DFT results

formula; case; functional; remark; quadrupole coupling C_Q of ¹⁷O [MHz]
amorphous InGaZnO4; "O atom (bonded to 2 In and 2 Ga; to 2 Ga and 1 Zn without the defect; 1.70 Å from the defect) at an O vacancy holding one H (charge -1; as H on metal; the missing O was bonded to 2 Ga and 1 Zn; nearest metals In at 2.0 Å, In at 2.1 Å, In at 2.4 Å, Ga at 2.8 Å and Ga at 3.5 Å)"; HSE06 on r²SCAN geometries; "such values missed their lab check; a learned potential made the glass; it may ionize in a larger cell; metals trap two of the electrons, and in HSE06 such forms are almost never as stable as charge +1"; 2.11